1. Hf0.5Zr0.5O2 (polar orthorhombic Pca2₁) doped with Zn on 3.12% of the cation sublattice and charge-balanced by vacancies on 1.56% of O sites, ε_xx = ε_yy = +2% referred to the polar phase's (111) plane, this phase's own lowest-energy orientation, one SQS realization, Zr16Hf15ZnO63: DFT-PBEsol (remark: not checked against measurements) shortest edge of the pseudocubic cell 5.076 Å, middle edge of the pseudocubic cell 5.096 Å, longest edge of the pseudocubic cell 5.289 Å
2. Gd-doped antipolar orthorhombic Pbca Hf0.5Zr0.5O2 with 12.5% Gd on the cation sites and 3.12% charge-compensating O vacancies on the O sites, ε_xx = ε_yy = -2% referred to the polar phase's (001) plane, this phase's own lowest-energy orientation, one SQS realization, Hf14Zr14Gd4O62: DFT-PBEsol (remark: not checked against measurements) shortest edge of the pseudocubic cell 4.979 Å, middle edge of the pseudocubic cell 5.152 Å, longest edge of the pseudocubic cell 5.289 Å
3. Al-doped m-ZrO2 (P21/c), 12.5 cat% Al, with 3.12% compensating O vacancies, ε_xx = ε_yy = +2% referred to the polar phase's (001) plane, this phase's own lowest-energy orientation, one SQS realization, Zr28Al4O62: DFT-PBEsol (remark: not checked against measurements) shortest edge of the pseudocubic cell 5.076 Å, middle edge of the pseudocubic cell 5.109 Å, longest edge of the pseudocubic cell 5.366 Å
4. antipolar Pbca phase of HfO2 with Ba and Mo substituted on 6.25% and 6.25% of the cation sites, respectively, stress-free, Hf28Ba2Mo2O64 SQS supercell, one configuration: DFT-PBEsol (remark: not checked against measurements) shortest edge of the pseudocubic cell 5.047 Å, middle edge of the pseudocubic cell 5.098 Å, longest edge of the pseudocubic cell 5.239 Å
5. Sc-doped antipolar orthorhombic Pbca HfO2 with 6.25% Sc on the cation sites and 1.56% charge-compensating O vacancies on the O sites, ε_xx = ε_yy = -2% referred to the polar phase's (001) plane, this phase's own lowest-energy orientation, one SQS realization, Hf30Sc2O63: DFT (LDA) (remark: not checked against measurements) shortest edge of the pseudocubic cell 4.877 Å, middle edge of the pseudocubic cell 5.071 Å, longest edge of the pseudocubic cell 5.181 Å
6. HfO2 in the tetragonal P42/nmc structure with 1.56% N and 1.56% H on the anion sublattice, Hf32O62NH periodic cell, no epitaxial constraint, relaxed lattice: DFT-r2SCAN (remark: not checked against measurements) shortest edge of the pseudocubic cell 5.059 Å, middle edge of the pseudocubic cell 5.059 Å, longest edge of the pseudocubic cell 5.193 Å
7. monoclinic Hf0.5Zr0.5O2 (P21/c) alloyed with La and P at 3.12% and 3.12% of the metal sites, respectively, stress-free, Hf15Zr15LaPO64 SQS supercell, one configuration: DFT (LDA) (remark: not checked against measurements) shortest edge of the pseudocubic cell 5.102 Å, middle edge of the pseudocubic cell 5.148 Å, longest edge of the pseudocubic cell 5.258 Å
8. polar orthorhombic (Pca21) HfO2 with Ti on 12.5% of the cation sites, clamped to the polar phase's (111) plane at -2% biaxial strain, in its own lowest orientation, one quasi-random Hf28Ti4O64 cell: r2SCAN+rVV10 (remark: not checked against measurements) shortest edge of the pseudocubic cell 4.941 Å, middle edge of the pseudocubic cell 4.981 Å, longest edge of the pseudocubic cell 5.161 Å
9. Al-doped antipolar orthorhombic Pbca Hf0.75Zr0.25O2 with 6.25% Al on the cation sites and 1.56% charge-compensating O vacancies on the O sites, stress-free, Hf23Zr7Al2O63 SQS supercell, one configuration: DFT (LDA) (remark: not checked against measurements) shortest edge of the pseudocubic cell 4.944 Å, middle edge of the pseudocubic cell 5.000 Å, longest edge of the pseudocubic cell 5.157 Å
10. tetragonal (P42/nmc) HfO2:Tm with Tm at a cation-site fraction of 6.25% and compensating V_O at an O-site fraction of 1.56%, stress-free, Hf30Tm2O63 SQS supercell, one configuration: DFT (LDA) (remark: not checked against measurements) shortest edge of the pseudocubic cell 5.017 Å, middle edge of the pseudocubic cell 5.025 Å, longest edge of the pseudocubic cell 5.081 Å
11. (Al, H)-codoped ZrO2 in the antipolar Pbca structure (6.25% cation and 3.12% anion substitution, respectively), stress-free, Zr30Al2O62H2 SQS supercell, one configuration: r2SCAN+rVV10 (remark: not checked against measurements) shortest edge of the pseudocubic cell 5.014 Å, middle edge of the pseudocubic cell 5.046 Å, longest edge of the pseudocubic cell 5.225 Å
12. monoclinic HfO2 (P21/c) alloyed with Al and Mo at 12.5% and 6.25% of the metal sites, respectively, stress-free, Hf26Al4Mo2O64 SQS supercell, one configuration: r2SCAN+rVV10 (remark: not checked against measurements) shortest edge of the pseudocubic cell 5.052 Å, middle edge of the pseudocubic cell 5.077 Å, longest edge of the pseudocubic cell 5.296 Å
13. Pca2₁ Hf0.5Zr0.5O2 with 12.5% Ce on the cation sites, ε_xx = ε_yy = -2% referred to the polar phase's (001) plane, this phase's own lowest-energy orientation, one SQS realization, Hf14Zr14Ce4O64: DFT (LDA) (remark: not checked against measurements) shortest edge of the pseudocubic cell 4.949 Å, middle edge of the pseudocubic cell 5.125 Å, longest edge of the pseudocubic cell 5.258 Å
14. La,Y-codoped t-HfO2 (P42/nmc) with 3.12% La and 3.12% Y on the cation sublattice and 1.56% of O sites vacant for charge compensation, stress-free, Hf30LaYO63 SQS supercell, one configuration: DFT-r2SCAN (remark: not checked against measurements; the tetragonal cell is distorted, and is tetragonal only on average) shortest edge of the pseudocubic cell 5.102 Å, middle edge of the pseudocubic cell 5.105 Å, longest edge of the pseudocubic cell 5.190 Å
15. ZrO2, tetragonal, S.G. P42/nmc, cation sites 6.25% Ba and 12.5% Nb, stress-free, Zr26Nb4Ba2O64 SQS supercell, one configuration: DFT (LDA) (remark: not checked against measurements; the tetragonal cell is distorted, and is tetragonal only on average) shortest edge of the pseudocubic cell 5.090 Å, middle edge of the pseudocubic cell 5.094 Å, longest edge of the pseudocubic cell 5.242 Å
16. monoclinic (P21/c) ZrO2 with Sr on 6.25% of the cation sites and Ta on 12.5% of the cation sites, stress-free, one quasi-random Zr26Ta4Sr2O64 cell: r2SCAN+rVV10 (remark: not checked against measurements) shortest edge of the pseudocubic cell 5.144 Å, middle edge of the pseudocubic cell 5.238 Å, longest edge of the pseudocubic cell 5.285 Å